[r2SCAN] Hf2Co2Al (space group Immm): sizes of spin moments (with spin-orbit coupling, Co) = 0.37 μB
[r2SCAN] Fe₄Hf₄Si₇ (space group I4/mmm, tetragonal): sizes of spin moments (with spin-orbit coupling, Fe) = 1.64 μB
[r2SCAN] Ir₂RhY₃ (space group P4/mmm, tetragonal): sizes of spin moments (with spin-orbit coupling, Ir) = 0.27 μB, net spin moment (with spin-orbit coupling) = 0.35 μB per formula unit
[r2SCAN] IrCo₂ (space group Cmcm, orthorhombic): sizes of spin moments (with spin-orbit coupling, Co) = 2.02 μB, sizes of spin moments (with spin-orbit coupling, Ir) = 0.72 μB, net spin moment (with spin-orbit coupling) = 4.49 μB per formula unit
[r2SCAN+U] Li2BiPuO6 (space group R-3): sizes of spin moments (with spin-orbit coupling, Pu) = 1.20 μB
[r2SCAN+rVV10] UPa₂Cs₂Se₆ (space group C2/m, monoclinic): sizes of spin moments (with spin-orbit coupling, Pa) = 1.12 μB, sizes of spin moments (with spin-orbit coupling, U) = 2.49 μB, net spin moment (with spin-orbit coupling) = 5.74 μB per formula unit
[r2SCAN+U] Ca2PbNpO6 (space group R3): sizes of spin moments (with spin-orbit coupling, Np) = 1.00 μB
[r2SCAN] SnAu₁₄Cr (space group Amm2, orthorhombic): sizes of spin moments (with spin-orbit coupling, Cr) = 3.84 μB
[r2SCAN+U] TlNiS₂O₈ (space group C2/m, monoclinic): sizes of spin moments (with spin-orbit coupling, Ni) = 1.47 μB, net spin moment (with spin-orbit coupling) = 1.00 μB per formula unit
[r2SCAN+rVV10] UEuTe₄ (space group Imm2, orthorhombic): sizes of spin moments (with spin-orbit coupling, Eu) = 6.67 μB, sizes of spin moments (with spin-orbit coupling, U) = 1.94 μB
[r2SCAN+rVV10] AmS₃ (space group P2₁/m, monoclinic): sizes of spin moments (with spin-orbit coupling, Am) = 5.44 μB, sizes of spin moments (with spin-orbit coupling, S) = 0.16 μB
[r2SCAN+rVV10] MnLa₂Tl₃S₆ (space group C2/m, monoclinic): sizes of spin moments (with spin-orbit coupling, Mn) = 3.75 μB
[r2SCAN] Np2PH2Se (space group P-3m1): sizes of spin moments (with spin-orbit coupling, Np) = 2.86 μB, sizes of spin moments (with spin-orbit coupling, P) = 0.15 μB, net spin moment (with spin-orbit coupling) = 6.72 μB per formula unit
[r2SCAN] K₂Cm₂Ti₃O₁₀ (space group I4/mmm, tetragonal): sizes of spin moments (with spin-orbit coupling, Cm) = 6.39 μB
[r2SCAN+U] SnV₂P₄O₁₄ (space group P1, triclinic): sizes of spin moments (with spin-orbit coupling, V) = 1.53 μB, net spin moment (with spin-orbit coupling) = 4.00 μB per formula unit
[r2SCAN] Rh₂AcO₆ (space group P3̄1m, trigonal): sizes of spin moments (with spin-orbit coupling, Rh) = 0.67 μB, sizes of spin moments (with spin-orbit coupling, O) = 0.17 μB